Computed values

H interstitial in amorphous InGaZnO4 (cooling rate 3 K/ps), 168-atom supercell, sample 5, E_F at the CBM, referenced to ½H2
functional: HSE06 (relaxed in HSE06)
remark: a learned potential made the glass; not checked against measurements; includes a lasting rearrangement of the glass
formation energy at the most stable site (charge -1, as a hydroxyl beside two trapped electrons): 0.45 eV